Within r2SCAN meta-GGA, interstitial F in a stack of amorphous SiO2 between Ru(0001) electrodes with 1.1 more O per nm² (3.5 Å inside the electrode from interface 2, 10.5×10¹³ per cm²) (remark: one site in one model) is found to have a distance from the F atom to its nearest bonded neighbour, Ru of 1.97 Å and a Bader charge on F of -0.70 e.